{"compound": "KNa2Sc3Se6", "space_group": "Cm", "method": "PET-OMat-S (machine-learned potential)", "volume per atom [Å3/atom]": 24.9}
{"compound": "orthorhombic BeCd3SeTe3", "space_group": "Pmm2, orthorhombic", "method": "r²SCAN", "remark": "without LO-TO splitting", "highest phonon wavenumber at q = 0 (without LO–TO splitting) [cm^-1]": 422}
{"compound": "monoclinic Ba2SiSe5", "space_group": "Cm, monoclinic", "method": "GGA-PBEsol", "remark": "doubtful", "static relative permittivity": 14.9}
{"compound": "tetragonal PbPO2Br", "space_group": "I4mm, tetragonal", "method": "HSE12s", "calculated Eg (direct) [eV]": 1.932}
{"compound": "orthorhombic Zn4SSe2Te", "space_group": "Cmmm, orthorhombic", "method": "SevenNet-l3i5 (machine-learned potential)", "remark": "without LO-TO splitting", "highest phonon wavenumber at q = 0 (without LO–TO splitting) [cm^-1]": 175}
{"compound": "PtSeTe", "space_group": "P-3m1", "method": "DFT-LDA", "DOS within ~0.2 eV of EF [states/eV per atom]": 0.424}
{"compound": "orthorhombic Ni2CuAl3", "space_group": "Cmmm, orthorhombic", "method": "MACE-MPA-0 (machine-learned potential)", "E_form [eV per atom]": -0.51}
{"compound": "hexagonal MgTi2C", "space_group": "P63/mmc, hexagonal", "method": "MACE-MPA-0 (machine-learned potential)", "bulk modulus B0 [GPa]": 118}
{"compound": "monoclinic La3P2Se", "space_group": "C2/m, monoclinic", "method": "GGA-PBEsol", "volume per atom [Å3/atom]": 26.9}
{"compound": "rhombohedral VInO3", "space_group": "R-3, rhombohedral", "method": "GGA-PBEsol", "remark": "doubtful: differences from other cells or methods may come from unequal k-meshes, smearings or other settings", "minimum optical phonon frequency ω_min at the Γ point (imaginary modes negative) [cm^-1]": 128.8}
{"compound": "tetragonal Ag2HgSiTe4", "space_group": "I-42m, tetragonal", "method": "HSE", "volume per atom [Å3/atom]": 31.6}
{"compound": "tetragonal ZrTi2VGe2", "space_group": "P4mm, tetragonal", "method": "GGA-PBEsol", "calculated VBM–CBM gap [eV]": 0.00}
{"compound": "cubic ScTiRe4", "space_group": "F-43m, cubic", "method": "r2SCAN+rVV10", "volume per atom [Å3/atom]": 16.5}
{"compound": "triclinic CsSnGaF6", "space_group": "P1, triclinic", "system": "-2.4% uniaxial strain along [001]", "method": "PET-MAD-S 1.6+D3(BJ) (machine-learned potential)", "elastic strain energy [meV/atom]": 0.432, "σ_uniaxial (tensile > 0) [GPa]": -0.336}
{"compound": "triclinic Pb2Hg4Se3S3", "space_group": "P1, triclinic", "system": "+3% biaxial strain in the (001) plane", "method": "r²SCAN", "remark": "without LO-TO splitting", "highest phonon wavenumber at q = 0 (without LO–TO splitting) [cm^-1]": 263}
{"compound": "LuScHfC2", "space_group": "Imm2", "method": "r2SCAN+SOC", "volume per atom [Å3/atom]": 16.0}